Simulation summary

Q: What does PBEsol give for ReAlGe (space group P4/nmm)?
A: The shear modulus (Hill average) is 156.3 GPa, the Young's modulus (Hill average) is 374.4 GPa, the elastic constant C11 is 372.8 GPa, the elastic constant C12 is 129.5 GPa and the elastic constant C13 is 113.3 GPa.

Q: What does r²SCAN+rVV10 give for CsF<sub>6</sub>HgLi (space group P3m1, no. 156) (remark: doubtful: the average over energy may be far from the value at the Fermi level itself, and can even change the other way)?
A: The density of states within about 0.2 eV of the Fermi level is 0.867 states/eV per atom.

Task: estimate the MACE-MPA-0 (machine-learned potential) result for Ni<sub>2</sub>PdPtSi<sub>2</sub> (space group P4mm, no. 99) (remark: without LO-TO splitting).
Answer: highest zone-center phonon frequency 423 cm⁻¹

Q: What does PBEsol give for Al<sub>4</sub>As<sub>2</sub>GaSb<sub>3</sub> (space group R3m, no. 160)?
A: The formation energy is -0.18 eV per atom.

Task: estimate the SevenNet-0 (machine-learned potential) result for GaLiSSe (space group I2<sub>1</sub>2<sub>1</sub>2<sub>1</sub>, no. 24) (-1% biaxial strain in the (010) plane).
Answer: lowest optical phonon at the zone centre (negative if imaginary) 81.66 cm⁻¹

Q: What does PBEsol give for VMo (space group Fd-3m)?
A: The bulk modulus is 241 GPa.

Task: estimate the r2SCAN result for In5AlAs6 (space group P3m1) (-2.25% uniaxial strain along [1-100], other dimensions held).
Answer: energy relative to the unstrained cell 4.597 meV/atom and uniaxial stress, positive in tension -2.409 GPa

Task: estimate the MACE-MPA-0 (machine-learned potential) result for CdHgMgO<sub>4</sub>Zn (space group Cm, no. 8).
Answer: shear modulus (Hill average) 26.91 GPa, Young's modulus (Hill average) 74.10 GPa, highest zone-centre vibration of the computed cell 491.0 cm⁻¹, energy of mixing from MgCd2ZnO4 and MgHg2ZnO4 in the Cm structure 0.868 meV/atom, Poisson's ratio (Hill average) 0.377 and longitudinal speed of sound in a polycrystal 4.550 km/s